Formula  Symmetry  Case  Method  Remark  Result
Mo2GeSi3  P4mm  -  r²SCAN+rVV10  -  DOS within ~0.2 eV of EF 0.075 states/eV per atom
monoclinic lanthanum tantalate  P21/c  tin replacing tantalum, 1/4 substitution  DFT (r2SCAN)  -  calculated widest band gap in the vicinity of the Fermi level 4.125 eV; calculated energy separation between the highest filled and lowest empty states 0.000 eV
Ga3PAs2(110) surface  C2221  10.6 Å thick layer  DFT-PBEsol  -  ionization potential (IP) 5.06 eV
ScPtGe  Pnma  neutral scandium self-interstitial, 24-atom supercell  r²SCAN+SOC  doubtful: the cell, or its vacuum, may be too small for this result  DOS within ~0.4 eV of EF 0.356 states/eV per atom